Calculated properties

Q: What does r2SCAN+rVV10 give for C10H26Cl2MgN6O8 in P-1?
A: The shortest H–Cl bond length is 2.14 Å.

Q: What does r2SCAN+U give for CrO(PO4) in P-1?
A: The calculated lowest direct bandgap is 1.89 eV.